- MnCo<sub>4</sub>(110) in I4/m, 3.9 Å thick film: r2SCAN+rVV10 near-Fermi-level density of states (DOS, window half-width ≈ 0.2 eV) 0.675 states/eV per atom, electron spin polarization in an energy window around E<sub>F</sub> -65.06 %, largest local magnetic moment (spin contribution) 3.549 Bohr magnetons
- Ag2CuIn4 in C2/m, (001) surface, 10.8 Å film: PBEsol (remark: doubtful) near-Fermi-level density of states (DOS, window half-width ≈ 0.2 eV) 0.425 states/eV per atom